Relaxed structures from a DFT study of interstitial O near the interface of SiO2 on Si3N4

They can include metastable forms and reference structures, such as a clean host or a free molecule. Learned potentials proposed many of the starting structures, and made any amorphous part.

A periodic cell (H22N162O151Si194, charge +2), relaxed in HSE06:
529
Lattice="11.3 11.3 0 -11.3 11.3 0 0.0291 0.0511 25.4063" pbc="T T T"
O -5.037 10.115 0.123
O 6.324 10.135 0.142
O 1.673 17.66 0.128
Si 1.075 19.221 0.142
Si -4.45 8.605 0.235
Si 6.872 8.608 0.236
N 1.79 6.471 0.35
Si 3.22 9.714 0.303
Si -8.085 9.763 0.326
O -0.817 10.565 0.317
O 10.469 10.588 0.288
O -2.344 17.244 0.303
O -2.302 5.904 0.367
N -0.589 7.862 0.427
N -0.578 19.174 0.475
Si -1.648 13.52 0.648
Si -1.681 2.346 0.669
O 4.999 5.917 0.792
N -7.189 8.316 0.809
N 4.197 8.358 0.81
O -0.142 14.154 0.787
O 4.977 17.171 0.82
N 1.677 9.264 0.876
Si 1.173 13.155 0.939
O -0.21 2.967 0.975
N 1.676 20.647 0.957
Si 1.154 2.032 1.059
N 3.796 11.12 1.087
N -7.498 11.165 1.109
Si 3.613 14.929 1.105
Si -5.175 16.094 1.077
Si 6.16 16.08 1.101
N -3.023 3.165 1.296
Si 3.481 3.828 1.331
Si -5.769 10.916 1.281
Si 5.526 10.891 1.29
N -2.937 14.402 1.288
Si -1.293 6.62 1.412
O 2.628 13.684 1.375
Si -1.35 17.921 1.368
N -5 12.336 1.624
N 6.281 12.319 1.639
Si 1.453 16.993 1.558
O -8.74 13.831 1.682
N -6.204 14.811 1.725
N 5.149 14.772 1.743
N -4.71 7.945 1.812
N 6.63 7.953 1.825
Si 10.543 11.203 1.813
N -2.013 12.167 1.813
N 9.244 12.251 1.756
Si -0.683 11.095 1.876
N -0.184 16.704 1.892
N -0.099 5.517 2.01
Si 1.527 6.136 1.971
Si -3.491 12.906 2.069
Si 7.766 12.946 2.051
N 2.723 16.047 2.059
N 0.677 0.855 2.196
N 0.686 12.145 2.195
N 2.717 4.961 2.339
Si -6.296 8.413 2.365
Si 5.035 8.404 2.372
N -4.171 16.576 2.413
N 1.44 18.493 2.391
N -4.199 5.296 2.455
Si 1.31 9.187 2.573
Si 1.227 20.918 2.596
Si -5.749 13.471 2.723
Si -3.263 3.919 2.839
N -6.083 10.047 2.792
N 5.216 10.042 2.806
Si 5.543 13.428 2.758
Si -3.236 15.199 2.789
N -2.16 7.126 2.889
H -1.024 9.032 2.949
N -0.318 9.753 2.853
Si 3.765 10.999 2.88
Si -7.485 11.071 2.907
Si -3.912 18.215 2.95
N -2.143 18.39 2.883
N -0.432 21.22 2.868
Si -3.913 6.938 2.955
H -1.062 20.431 2.955
N 1.481 7.542 3.078
N 7.096 13.845 3.423
N -4.19 13.857 3.397
Si -0.315 15.899 3.435
N 1.343 19.231 3.356
Si -0.316 4.63 3.466
H 3.629 6.876 3.474
N 2.385 10.182 3.506
H 3.693 18.095 3.475
N -8.869 10.301 3.568
N 4.301 12.557 3.621
N 0.907 14.722 3.637
N 0.881 3.43 3.737
N -6.947 7.527 3.696
N 4.412 7.475 3.684
N -6.949 12.592 3.652
N -1.793 15.153 3.747
Si 2.422 15.529 3.696
Si 0.712 1.707 3.842
N -1.801 3.854 3.753
Si 0.712 12.982 3.788
Si 2.387 4.246 3.854
H -1.553 1.928 4.132
H -1.572 13.168 4.083
N -0.832 1.294 4.444
N -0.824 12.592 4.432
Si -1.65 6.729 4.525
N 2.457 17 4.547
Si -1.651 18.016 4.521
N -0.144 6.008 4.642
N -4.49 7.404 4.57
N 6.832 7.373 4.573
N -0.115 17.321 4.561
N 2.411 5.671 4.734
Si 1.344 6.925 4.728
N 1.954 12.45 4.874
N -9.33 12.485 4.93
N 3.43 14.84 4.893
Si 1.346 18.181 4.882
N 3.448 3.542 4.994
N -2.88 5.567 5.087
Si 1.892 10.719 5.091
Si -7.752 13.187 5.121
Si 3.514 13.17 5.08
N -2.848 16.857 5.104
Si -6.065 7.241 5.161
Si 5.247 7.207 5.159
Si -9.381 10.773 5.176
H -3.874 13.764 5.205
H 7.45 13.753 5.202
Si -2.268 4.045 5.473
Si -2.265 15.323 5.465
N 0.326 10.416 5.661
N 0.342 21.725 5.675
N -2.045 7.785 5.833
Si -1.013 11.613 5.77
Si 10.285 11.619 5.778
N -2.018 19.076 5.831
Si -3.524 6.86 5.908
Si 3.301 16.298 5.864
Si -3.509 18.15 5.918
Si 3.312 5.002 5.965
N 4.874 5.67 6.019
N -3.23 14.015 5.962
N 8.085 14.018 5.962
N 4.848 16.983 5.987
N 1.86 7.702 6.211
N 3.072 10.148 6.225
N -8.222 10.131 6.279
N -2.378 10.686 6.264
N 8.93 10.679 6.262
N 1.88 18.958 6.29
H -0.489 5.073 6.406
H -5.739 10.669 6.411
H 5.547 10.692 6.394
H -0.457 16.331 6.408
N 5.068 8.282 6.544
N -6.234 8.283 6.567
N -1.152 4.36 6.682
N -7.11 12.833 6.689
N 4.164 12.854 6.654
N -1.125 15.62 6.661
Si 3.358 8.529 6.793
Si -7.925 8.521 6.86
Si -2.002 9.089 6.885
Si -2.005 20.384 6.886
Si -6.998 11.133 6.985
Si 4.275 11.145 6.951
N -0.572 0.856 7.317
N -0.566 12.153 7.305
N 2.275 16.445 7.292
N 2.289 5.174 7.373
N -4.311 6.551 7.375
Si 0.354 10.637 7.37
Si -5.503 16.572 7.431
Si 5.778 16.571 7.408
N -4.291 17.856 7.388
Si 0.341 21.944 7.393
Si 7.475 13.794 7.547
Si -3.829 13.787 7.556
N -5.231 14.843 7.65
N 6.061 14.846 7.615
Si 1.835 6.797 7.743
N -3.6 9.16 7.727
N 7.696 9.161 7.716
Si -3.315 10.896 7.745
Si 7.982 10.898 7.735
Si 6.327 8.137 7.843
Si 1.874 18.055 7.803
Si -4.957 8.131 7.861
N -0.54 9.281 7.938
N -4.503 12.168 7.918
N 6.797 12.173 7.896
N -0.541 20.574 7.942
N -9.672 11.513 8.138
N 1.633 11.505 8.127
Si 4.683 13.848 8.068
Si -6.617 13.851 8.098
N 0.583 3.167 8.261
Si -1.051 3.809 8.259
N 3.173 7.696 8.319
N 0.593 14.454 8.256
Si -1.039 15.089 8.252
Si 0.532 1.504 8.412
Si 0.536 12.789 8.404
N 3.202 18.962 8.371
N -2.371 2.72 8.506
N -2.365 14.011 8.5
Si 1.959 4.068 8.63
Si 1.971 15.353 8.594
N -7.079 10.84 8.704
N 4.214 10.855 8.675
N 4.912 5.544 8.846
N 4.912 16.827 8.842
N 0.586 6.951 8.935
N -8.035 14.385 8.878
N 3.276 14.385 8.863
N 0.594 18.239 8.942
N -2.416 11.157 9.181
N 8.877 11.164 9.173
Si -5.631 11.67 9.246
Si 5.666 11.672 9.218
Si 0.237 8.604 9.296
Si 0.243 19.897 9.295
Si 4.304 7.018 9.436
Si -8.71 10.973 9.431
Si 2.593 10.969 9.421
Si -6.955 6.995 9.474
N -5.647 8.131 9.474
N 5.623 8.149 9.451
N -1.079 4.866 9.605
Si -1.887 12.753 9.578
Si 9.409 12.759 9.577
N -1.061 16.146 9.596
H 5.29 16.242 9.577
H -6.016 16.291 9.608
N -6.207 13.157 9.71
N 5.104 13.163 9.686
N 1.689 9.551 9.854
N 1.693 20.844 9.851
N -0.211 1.267 9.966
N -0.206 12.567 9.96
H -1.907 16.125 10.146
N 1.747 16.151 10.121
H -1.902 4.797 10.184
N 1.714 4.836 10.159
Si 0.252 5.746 10.206
Si 0.264 17.031 10.206
N -4.823 10.641 10.296
N 6.468 10.649 10.279
Si -7.74 13.596 10.416
Si 3.573 13.594 10.401
N 2.413 12.296 10.649
Si -3.238 11.172 10.675
Si 8.052 11.179 10.666
N -8.894 12.291 10.662
Si 5.875 9.14 10.833
N -0.395 8.682 10.888
Si -5.41 9.131 10.854
N -0.386 19.968 10.884
N 3.869 6.494 11.025
H -2.497 7.035 11.034
N -2.856 12.871 10.969
N 8.441 12.875 10.969
H -2.487 18.322 11.033
N 3.905 17.775 11.056
Si 2.932 5.024 11.346
Si 2.948 16.315 11.34
Si 0.648 0.853 11.371
Si 0.655 12.158 11.363
Si 1.176 9.212 11.456
Si 1.184 20.502 11.456
N -7.636 14.774 11.706
N 3.681 14.768 11.7
N -0.124 6.257 11.838
Si -1.328 7.535 11.767
N -0.115 17.541 11.837
Si -1.317 18.824 11.764
O -4.229 8.737 11.927
O 7.062 8.744 11.901
N -6.808 9.156 11.917
N 4.482 9.169 11.902
N -2.583 10.758 12.229
N 8.714 10.755 12.216
Si -7.517 7.627 12.333
Si 3.77 7.638 12.309
N -10.345 10.666 12.265
N 0.957 10.679 12.262
N 2.045 8.019 12.39
N 2.053 19.305 12.388
Si -2.214 12.472 12.482
Si 9.085 12.468 12.48
N -0.51 1.586 12.592
N -0.509 12.894 12.583
O 2.242 5.422 12.774
O 2.239 16.703 12.761
Si 1.161 6.62 12.929
O -5.707 16.036 12.932
Si 1.169 17.909 12.931
Si -3.843 9.934 13.004
Si 7.449 9.934 12.983
N -5.198 11.054 13.028
N 6.099 11.056 13.017
O 5.601 16.024 12.988
Si -6.778 14.827 13.25
N -1.707 8.149 13.32
Si -6.674 10.235 13.311
Si 4.624 10.238 13.303
Si 4.519 14.817 13.26
N -1.678 19.449 13.315
H -1.122 8.948 13.541
O -8.027 11.108 13.503
O 3.275 11.116 13.504
H -1.113 20.267 13.516
O -5.892 13.533 13.572
O 5.397 13.522 13.591
N 4.657 7.056 13.746
O -3.258 12.946 13.654
O 8.04 12.943 13.653
N -6.649 7.049 13.784
Si -9.588 10.739 13.788
Si 1.714 10.748 13.784
Si -4.785 12.446 13.941
Si 6.515 12.439 13.941
Si -5.294 17.261 13.906
O -3.845 18.048 13.878
Si -5.314 5.944 13.976
O -3.862 6.724 13.968
Si 0.11 1.874 14.138
Si 0.107 13.178 14.128
O 1.155 3.094 14.221
O 1.145 14.403 14.216
O 0.842 6.893 14.505
Si -2.893 7.934 14.535
O 0.867 18.177 14.513
Si -2.887 19.232 14.505
O 3.59 3.71 14.607
N 7.582 9.437 14.628
O -10.358 11.867 14.61
O 0.947 11.88 14.607
O 3.576 15.013 14.61
N -3.725 9.44 14.652
O 1.513 9.435 14.67
O 1.521 20.722 14.675
N 4.862 9.548 14.888
N -6.443 9.552 14.898
O -1.066 2.119 15.198
Si 4.521 7.922 15.236
O -1.069 13.418 15.188
Si -6.777 7.932 15.266
O -5.105 16.464 15.314
Si 2.236 3.293 15.425
Si 1.534 8.031 15.448
Si 2.222 14.593 15.421
O 6.117 16.458 15.407
O -4.896 11.839 15.457
O 6.412 11.825 15.454
Si 1.542 19.323 15.462
Si -5.006 10.203 15.621
Si 6.306 10.187 15.608
O 3.052 7.645 15.824
O 3.058 18.947 15.86
O -2.171 7.781 15.97
O -2.199 19.059 15.955
O 5.632 7.401 16.323
O -8.915 13.182 16.265
O 2.395 13.184 16.259
O -5.667 7.423 16.367
O 1.565 4.399 16.455
O 1.53 15.679 16.465
Si -4.978 17.269 16.705
Si -1.069 2.005 16.801
O -0.774 5.806 16.82
Si -4.969 6 16.766
Si -1.084 13.28 16.787
O -0.805 17.109 16.833
O 0.816 8.247 16.871
O 0.827 19.534 16.89
Si -1.979 6.794 17.229
O -5.145 9.98 17.232
O 6.2 9.963 17.224
O -2.57 12.85 17.173
O 8.718 12.969 17.194
Si -2.019 18.094 17.231
O 0.049 0.953 17.287
O -3.452 6.097 17.32
O 0.061 12.265 17.284
O -3.487 17.395 17.333
Si 0.243 4.686 17.387
Si -9.641 12.2 17.388
Si 1.662 12.194 17.368
Si 0.194 15.968 17.377
O -0.671 3.378 17.506
O -9.354 10.576 17.508
O 1.946 10.58 17.491
O -0.734 14.669 17.496
O -5.838 16.424 17.736
O 5.527 16.536 17.918
Si 1.195 9.253 18.093
Si 1.191 20.555 18.105
O 4.665 14.114 18.28
O -6.633 14.094 18.379
Si -5.485 10.774 18.605
Si 5.857 10.775 18.584
Si -3.347 13.086 18.556
Si 7.959 13.13 18.594
O -4.039 14.547 18.606
O -1.633 7.494 18.663
O -0.234 9.698 18.725
O 4.393 11.468 18.681
O -4.478 11.996 18.731
O 6.831 12.026 18.702
O -9.057 12.869 18.746
O 2.26 12.868 18.731
Si -5.514 15.211 18.733
O -1.663 18.812 18.657
O -0.239 21.001 18.72
O -6.937 11.465 18.752
O 7.228 14.579 18.757
Si 5.742 15.212 18.789
O 0.601 5.105 18.892
O 0.567 16.376 18.891
Si 3.841 12.939 19.033
Si -7.49 12.944 19.13
O 2.064 8.407 19.194
O 2.036 19.695 19.244
Si -1.334 8.832 19.541
Si -1.347 20.149 19.536
O -2.272 12.782 19.719
O 9.043 12.799 19.733
O -2.766 9.534 19.783
O 8.544 9.584 19.787
O -5.298 9.817 19.91
O 6.021 9.863 19.918
O 3.801 6.564 20.196
O -5.581 15.933 20.17
O 5.427 15.753 20.3
O 3.701 17.808 20.354
Si 0.727 4.972 20.491
Si 2.475 7.472 20.471
Si 0.671 16.266 20.482
Si 2.385 18.787 20.547
O 3.974 13.437 20.587
O 1.818 3.805 20.733
O -7.391 13.406 20.674
O 1.851 15.153 20.713
Si -3.971 9.809 20.838
O 1.29 6.441 20.93
Si 7.346 9.852 20.856
O -0.703 8.746 21.046
O 1.208 17.728 20.965
O -0.696 20.05 21.035
Si 4.806 5.617 21.065
Si -2.377 12.256 21.242
Si 4.741 16.9 21.164
O -0.666 4.543 21.271
Si 8.947 12.29 21.263
O -0.676 15.781 21.277
Si 3.034 14.387 21.44
Si 3.119 3.24 21.506
O -3.666 11.278 21.497
O 7.638 11.332 21.503
O -1.093 11.356 21.624
O 10.207 11.356 21.638
O 2.85 8.459 21.714
O 2.792 19.727 21.805
O 3.972 4.544 21.954
O -5.538 6.428 22.039
O 5.742 6.555 21.963
O -4.122 8.661 21.982
O 7.238 8.716 22.005
O -2.416 13.677 22.037
Si -0.483 9.949 22.135
O 8.942 13.71 22.051
Si -0.488 21.248 22.136
O 3.828 15.791 22.233
Si -1.267 3.556 22.446
O 1.091 10.265 22.383
Si -1.329 14.809 22.443
O 1.08 21.567 22.404
O 2.551 13.468 22.64
O -8.648 13.759 22.818
Si -4.52 7.38 22.892
Si 6.777 7.399 22.852
O -0.027 2.689 22.99
Si -9.152 9.243 23.044
Si 2.168 9.202 22.962
O -0.092 13.919 22.97
O -3.258 17.746 23.221
O -3.226 6.492 23.28
O -1.202 9.441 23.488
O -1.192 20.703 23.481
Si 1.351 13.943 23.605
Si 1.395 2.942 23.672
O -1.975 4.345 23.68
O -1.989 15.614 23.681
O 1.441 4.617 23.758
O 1.258 8.145 23.795
O 1.695 15.579 23.779
Si 3.207 16.175 23.824
O 3.668 6.537 24.014
O 3.735 17.686 23.998
O 1.303 19.529 23.965
O 3.208 9.817 24.059
O -8.079 9.892 24.088
Si -2.967 5.37 24.436
N -5.232 7.754 24.402
N 6.111 7.771 24.389
Si -3.012 16.65 24.396
Si 2.532 5.498 24.587
H -1.77 1.938 24.698
H -1.828 13.083 24.695
O 1.432 12.852 24.786
O 1.476 1.891 24.906
O 3.864 15.214 24.919
O -4.389 4.786 25.012
O -4.394 16.029 25.012
Si 4.702 7.156 25.132
Si -1.359 9.247 25.076
Si -1.339 20.543 25.07
O 3.345 4.231 25.193
Si -6.615 7.104 25.167
O -2.881 8.866 25.346
Si 1.068 7.988 25.385
O 8.45 8.849 25.363
